Computed values

compound	symmetry	theory	ionization potential [eV]
(110) LiMgSb surface	F-43m	r2SCAN+rVV10	4.62